DFT results

r²SCAN predicts that the polar Pca2₁ phase of ZrO2 with 3.12 cat.% Mg and compensating vacancies on 1.56% of O sites ((001) film at -2% biaxial strain, one quasi-random Zr31MgO63 cell, uniform polarization reversal with oxygen crossing the cation planes, through Pbcm) (remark: the same calculation in r2SCAN+rVV10 missed its lab check; real films switch at far lower fields) has an intrinsic Ec from the steepest slope of the path (forward) of 14.0 MV/cm and an intrinsic coercive field from the maximum slope of the switching path, backward of 14.0 MV/cm.